First-principles data

We ran GLLB-SC on Al2RuTi (#216) (+1.5% (111) biaxial strain) and found that its calculated lowest direct band-gap energy E_dir is 0.890 eV.